DFT results

According to PBE0-D3(BJ), the gas-phase reaction SnF → Sn + F (remark: spin-orbit coupling is treated only roughly) has a Sn-F bond distance to the departing ligand in the reactant complex of 1.949 Å, a total Wiberg-Mayer bond order to the dissociating ligand of 0.71, a relaxed force constant of the breaking bond of 323 N/m, an atoms-in-molecules (AIM) charge on the leaving ligand in the reactant of -0.75 e and an electronic dissociation energy to unrelaxed fragments of 475 kJ mol⁻¹.
At the PBE0-D3(BJ) level, the gas-phase reaction SnMe3F → SnMe3 + F shows a Sn-F bond distance to the departing ligand in the reactant complex of 1.945 Å, a total Wiberg-Mayer bond order to the dissociating ligand of 0.57, a relaxed force constant of the breaking bond of 328 N/m, an atoms-in-molecules (AIM) charge on the leaving ligand in the reactant of -0.76 e and an electronic dissociation energy to unrelaxed fragments of 524 kJ mol⁻¹.